Simulation summary

compound	symmetry	system	theory	remark	result
tetragonal FeRh₅Ga₄ (110)	P4/mmm	film thickness 8.4 Å	r2SCAN meta-GGA	-	near-Fermi-level density of states (DOS, window half-width ≈ 0.2 eV) 0.442 states/eV per atom; spin polarization P close to the Fermi level -6.04 %; highest spin moment of any atom 3.504 Bohr magnetons
Hf2Ni2Sn	P42/mnm	(100) surface, 14.0 Å film	HSE03	-	near-Fermi-level density of states (DOS, window half-width ≈ 0.2 eV) 0.488 states/eV per atom
monoclinic V₂NiSi₂ (001)	C2/m	film thickness 7.6 Å	DFT (PBEsol)	-	near-Fermi-level density of states (DOS, window half-width ≈ 0.2 eV) 0.763 states/eV per atom
monoclinic IrSi (010)	P2₁/c	film thickness 11.4 Å	HISS	-	near-Fermi-level density of states (DOS, window half-width ≈ 0.2 eV) 0.186 states/eV per atom
hexagonal Y₃NiGa₃Sn₂ (101̄0)	P6̄2m	film thickness 12.4 Å	SOGGA	-	near-Fermi-level density of states (DOS, window half-width ≈ 0.2 eV) 0.519 states/eV per atom
tetragonal Sc₅RhAu₄ (110)	P4/mmm	film thickness 4.7 Å	HSE06 hybrid DFT	-	near-Fermi-level density of states (DOS, window half-width ≈ 0.2 eV) 0.605 states/eV per atom
orthorhombic TiWB₂ (110)	Amm2	film thickness 5.5 Å	MS-B86bl	-	near-Fermi-level density of states (DOS, window half-width ≈ 0.2 eV) 0.511 states/eV per atom
Co2B	I4/mcm	(100) surface, 9.8 Å film	r2SCAN meta-GGA	-	near-Fermi-level density of states (DOS, window half-width ≈ 0.2 eV) 0.704 states/eV per atom; spin polarization P close to the Fermi level -69.89 %; highest spin moment of any atom 1.751 Bohr magnetons
V4WRu	Cmmm	-	r2SCAN-L	-	near-Fermi-level density of states (DOS, window half-width ≈ 0.2 eV) 0.512 states/eV per atom
cubic Nb (111)	Fd3̄m	film thickness 15.4 Å	HSE06 hybrid DFT	doubtful	near-Fermi-level density of states (DOS, window half-width ≈ 0.2 eV) 0.613 states/eV per atom
orthorhombic Y₂CuSe (100)	Cmcm	film thickness 7.7 Å	DFT (PBEsol)	-	near-Fermi-level density of states (DOS, window half-width ≈ 0.2 eV) 0.970 states/eV per atom
orthorhombic TaW₂Mo	Imm2	-	r2SCAN meta-GGA	-	near-Fermi-level density of states (DOS, window half-width ≈ 0.2 eV) 0.357 states/eV per atom; average Fermi velocity 8.066 10⁵ m/s
tetragonal Ir₂Rh (001)	I4₁/amd	film thickness 22.9 Å	DFT-LDA	-	near-Fermi-level density of states (DOS, window half-width ≈ 0.2 eV) 1.121 states/eV per atom
rhombohedral Cd₂HgO₃ (101̄0)	R3̄m	film thickness 4.9 Å	HSE06 hybrid DFT	-	near-Fermi-level density of states (DOS, window half-width ≈ 0.2 eV) 0.093 states/eV per atom
MnFe2Pt8	C2/m	(001) surface, 11.8 Å film	HSE06 hybrid DFT	-	near-Fermi-level density of states (DOS, window half-width ≈ 0.2 eV) 0.459 states/eV per atom; spin polarization P close to the Fermi level -36.88 %; highest spin moment of any atom 4.316 Bohr magnetons
cubic Mn₂FeSn	F4̄3m	-	r2SCAN meta-GGA	-	near-Fermi-level density of states (DOS, window half-width ≈ 0.2 eV) 1.096 states/eV per atom; average Fermi velocity 2.579 10⁵ m/s; spin polarization P close to the Fermi level -63.09 %; highest spin moment of any atom 3.655 Bohr magnetons
tetragonal Ni₆SiS₂ (100)	I4mm	film thickness 6.9 Å	HSE06 hybrid DFT	-	near-Fermi-level density of states (DOS, window half-width ≈ 0.2 eV) 0.427 states/eV per atom
tetragonal TiW₂ (001)	I4/mmm	film thickness 19.0 Å	WC	-	near-Fermi-level density of states (DOS, window half-width ≈ 0.2 eV) 1.102 states/eV per atom
LaPtRhGe₂	-	slab model of the (100) surface, ~8 Å thick, indexed on the ordered crystal's axes, outermost Pt replaced by Ir	optB88-vdW	-	near-Fermi-level density of states (DOS, window half-width ≈ 0.2 eV) 0.552 states/eV per atom
tetragonal Hf₂Ga₅ (100)	P4/mbm	film thickness 14.0 Å	DFT (PBEsol)	-	near-Fermi-level density of states (DOS, window half-width ≈ 0.2 eV) 0.695 states/eV per atom
Y2CoAl4Ge2	-	(001) film, about 10 Å thick (on the ordered crystal's own axes)	DFT (PBEsol)	doubtful	near-Fermi-level density of states (DOS, window half-width ≈ 0.2 eV) 0.618 states/eV per atom
orthorhombic In₃SbTe₂ (100)	Immm	film thickness 4.3 Å	DFT-LDA	doubtful	near-Fermi-level density of states (DOS, window half-width ≈ 0.2 eV) 0.571 states/eV per atom
orthorhombic Mo₂CoB₂	Immm	-	MS-PBEl	-	near-Fermi-level density of states (DOS, window half-width ≈ 0.2 eV) 0.530 states/eV per atom
tetragonal Pd₂AuCu₃ (110)	P4/mmm	film thickness 8.6 Å	HSE12s	-	near-Fermi-level density of states (DOS, window half-width ≈ 0.2 eV) 0.178 states/eV per atom
trigonal Sc₃Pt₂ (101̄0)	P3̄m1	film thickness 11.8 Å	DFT (PBEsol)	-	near-Fermi-level density of states (DOS, window half-width ≈ 0.2 eV) 0.823 states/eV per atom
tetragonal Ta₃Mo₄	I4/mmm	-	DFT (PBEsol)	-	near-Fermi-level density of states (DOS, window half-width ≈ 0.2 eV) 0.511 states/eV per atom; isotropic shear modulus μ (Hill approximation) 104.1 GPa; Young's modulus (Voigt–Reuss–Hill average) 275.3 GPa; c11 447.4 GPa; c12 158.1 GPa; c13 167.2 GPa
tetragonal Sr₂Pd (101)	I4/mcm	film thickness 10.1 Å	HSE06 hybrid DFT	-	near-Fermi-level density of states (DOS, window half-width ≈ 0.2 eV) 0.530 states/eV per atom
monoclinic SnSeTe (110)	C2/m	film thickness 7.6 Å	DFT (PBEsol)	-	near-Fermi-level density of states (DOS, window half-width ≈ 0.2 eV) 0.466 states/eV per atom
orthorhombic Mg₃ZnGa₄	Immm	-	r2SCAN+SOC	-	near-Fermi-level density of states (DOS, window half-width ≈ 0.2 eV) 0.323 states/eV per atom
cubic Ni₂B	Fm3̄m	-	OFR2	-	near-Fermi-level density of states (DOS, window half-width ≈ 0.2 eV) 0.403 states/eV per atom; average Fermi velocity 5.232 10⁵ m/s
tetragonal Mg₅Pd₄In₄ (101)	I4/m	film thickness 9.9 Å	vdW-DF2	-	near-Fermi-level density of states (DOS, window half-width ≈ 0.2 eV) 0.395 states/eV per atom
Sc4TiIr5	P4/mmm	(110) surface, 8.7 Å film	r2SCAN meta-GGA	-	near-Fermi-level density of states (DOS, window half-width ≈ 0.2 eV) 0.656 states/eV per atom